DFT-r2SCAN run on SrGaAl intermetallic in P-6m2, No. 187 finished: average volume of strontium atoms by Bader partitioning = 21.3 Å3, average volume of gallium atoms by Bader partitioning = 38.2 Å3, average volume of aluminum atoms by Bader partitioning = 20.8 Å3